PBEsol+SOC gives NiCoAl (space group Cmcm) a DOS near EF (about ±0.2 eV) of 0.842 states/eV per atom, a highest spin magnetic moment among all atomic sites of 1.431 Bohr magnetons and a maximum magnitude of the site-projected orbital moment of 0.080 Bohr magnetons. OFR2 predicts that Hg₂AlBiO₆ (space group R3) has a DOS near EF (about ±0.2 eV) of 0.410 states/eV per atom. DFT-LDA gives Ta₂RuAl₃ (space group R3̄m) (in the unit cell of Hf₂RuAl₃) a DOS near EF (about ±0.2 eV) of 0.761 states/eV per atom. r2SCAN meta-GGA predicts that Ca₂AuCu₃ (space group Cm) has a DOS near EF (about ±0.2 eV) of 0.358 states/eV per atom, a free-carrier plasma energy averaged over all directions of 4.954 eV and a ρ × λ (directional average) of 14.98 10⁻¹⁶ Ω m². r2SCAN+SOC gives CdTi₂C (space group R3m) a DOS near EF (about ±0.2 eV) of 0.550 states/eV per atom and a ⟨vF⟩ of 3.426 10⁵ m/s. DFT (PBEsol) gives Pd₂CuSn (space group P4/mmm) a DOS near EF (about ±0.2 eV) of 0.380 states/eV per atom, a ⟨vF⟩ of 6.982 10⁵ m/s, a free-carrier plasma energy averaged over all directions of 6.305 eV, an ab-plane unscreened plasma frequency of 5.486 eV, an ωp ∥ c of 7.686 eV and a ρ × λ (directional average) of 10.32 10⁻¹⁶ Ω m². HSE06 hybrid DFT gives L12 TiPd3 (space group Pm-3m) (+0.75% biaxial strain in the (111) plane) (remark: doubtful: the average over energy may be far from the value at the Fermi level itself, and can even change the other way) a DOS near EF (about ±0.2 eV) of 0.310 states/eV per atom. MS2 predicts that VCo₃Zn₂ (space group P4/mmm) has a DOS near EF (about ±0.2 eV) of 0.559 states/eV per atom. r2SCAN meta-GGA gives Ca₂NiPd (space group Fm3̄m) a DOS near EF (about ±0.2 eV) of 0.398 states/eV per atom and a ⟨vF⟩ of 4.429 10⁵ m/s. rev-vdW-DF2 gives La₂GaSi₃ (space group Pmm2) a DOS near EF (about ±0.2 eV) of 0.601 states/eV per atom. HSE12s+SOC gives PtAgZn₆ (space group P6̄m2) a DOS near EF (about ±0.2 eV) of 0.239 states/eV per atom. DFT (PBEsol) gives TiCu₂Al₃ (space group Pm) a DOS near EF (about ±0.2 eV) of 0.385 states/eV per atom, a G_VRH of 63.36 GPa, an E_Hill of 161.8 GPa, a free-carrier plasma energy averaged over all directions of 4.743 eV, a ρ × λ (directional average) of 13.31 10⁻¹⁶ Ω m² and a Poisson's ratio from the Hill-averaged bulk and shear moduli of 0.277. HSE06 hybrid DFT gives ZnPt₂In (space group Pmm2) a DOS near EF (about ±0.2 eV) of 0.237 states/eV per atom, a ⟨vF⟩ of 12.29 10⁵ m/s, a G_VRH of 31.78 GPa, an E_Hill of 89.63 GPa, a Poisson's ratio from the Hill-averaged bulk and shear moduli of 0.410 and a longitudinal sound speed in the polycrystalline material of 3.767 km s⁻¹. BLYP gives TiFeCoSi (space group F4̄3m) (in the unit cell of CrFeCoSi) a DOS near EF (about ±0.2 eV) of 0.497 states/eV per atom, a ⟨vF⟩ of 2.173 10⁵ m/s, a spin polarisation of the electronic states near the Fermi level of 88.73 % and a highest spin magnetic moment among all atomic sites of 0.554 Bohr magnetons. WC predicts that CuRh3 (space group I4/mmm) has a DOS near EF (about ±0.2 eV) of 1.195 states/eV per atom and a ⟨vF⟩ of 3.107 10⁵ m/s. HSE06 hybrid DFT predicts that MgCoNi2C (space group P4/mmm) has a DOS near EF (about ±0.2 eV) of 0.245 states/eV per atom. HSE06 hybrid DFT predicts that ZrGa₂ (space group P6/mmm) (applied [0001]–[112̄0] shear of +4.5%) has a DOS near EF (about ±0.2 eV) of 0.163 states/eV per atom, a strain energy of 9.469 meV per atom and a shear stress of 3.796 GPa. r2SCAN meta-GGA gives HfAlSe (space group P4/nmm) (in the unit cell of HfGaSe) a DOS near EF (about ±0.2 eV) of 0.394 states/eV per atom, a free-carrier plasma energy averaged over all directions of 4.474 eV, an ab-plane unscreened plasma frequency of 5.369 eV, an ωp ∥ c of 1.547 eV, a ρ × λ (directional average) of 17.93 10⁻¹⁶ Ω m² and an in-plane ρλ product of 13.21 10⁻¹⁶ Ω m². DFT-LDA predicts that TaPt (space group Cmcm) (+3% biaxial strain in the (010) plane, other dimensions held) has a DOS near EF (about ±0.2 eV) of 0.887 states/eV per atom and a ⟨vF⟩ of 3.106 10⁵ m/s. rSCAN predicts that HfRu₂P₂ (space group I4/mmm) has a DOS near EF (about ±0.2 eV) of 0.334 states/eV per atom. WC gives PdPtH6 (space group R-3) a DOS near EF (about ±0.2 eV) of 0.134 states/eV per atom. DFT (PBEsol) gives Ta₂W₂Mo (space group I4mm) a DOS near EF (about ±0.2 eV) of 0.498 states/eV per atom, a G_VRH of 110.4 GPa, an E_Hill of 291.3 GPa, a stiffness matrix element C11 of 450.9 GPa, a stiffness matrix element C12 of 174.2 GPa and a stiffness matrix element C13 of 182.7 GPa. HSE06 hybrid DFT gives LaNiC₂ (space group Amm2) a DOS near EF (about ±0.2 eV) of 0.320 states/eV per atom and a ⟨vF⟩ of 4.297 10⁵ m/s. GW (G0W0@PBEsol) gives FeGa (space group Pm3̄m) (remark: doubtful: the result may owe much to the strain of another method's geometry) a DOS near EF (about ±0.2 eV) of 1.260 states/eV per atom. vdW-DF-cx predicts that NbMo₄Pt₂Cu (space group P4̄m2) has a DOS near EF (about ±0.2 eV) of 0.769 states/eV per atom. PBEsol+D3(BJ) predicts that BaAuSn (space group P6₃/mmc) ((112̄0)-plane biaxial strain: +1.5%, cell clamped out of plane) has a DOS near EF (about ±0.2 eV) of 1.027 states/eV per atom. r2SCAN meta-GGA gives CoNiW2P4 (space group P-3m1) a DOS near EF (about ±0.2 eV) of 0.308 states/eV per atom. r2SCAN meta-GGA gives Ti₄C₃Si (space group Pmm2) a DOS near EF (about ±0.2 eV) of 0.382 states/eV per atom. TM gives MoCuNi2 (space group I4/mmm) a DOS near EF (about ±0.2 eV) of 1.133 states/eV per atom and a ⟨vF⟩ of 1.915 10⁵ m/s. HISS gives Cu3Au-type HfIr₃ (applied [001]–[110] shear of +0.75%) a DOS near EF (about ±0.2 eV) of 0.411 states/eV per atom, a ⟨vF⟩ of 6.654 10⁵ m/s, a strain energy of 0.677 meV per atom and a shear stress of 1.882 GPa. HSE06 hybrid DFT gives Sc₃AlO (space group Pm3̄m) a DOS near EF (about ±0.2 eV) of 0.546 states/eV per atom. WC gives CoAlGe (space group P4/nmm) (+2% (110) biaxial strain) a DOS near EF (about ±0.2 eV) of 0.435 states/eV per atom, a spin polarisation of the electronic states near the Fermi level of 26.30 % and a highest spin magnetic moment among all atomic sites of 0.442 Bohr magnetons.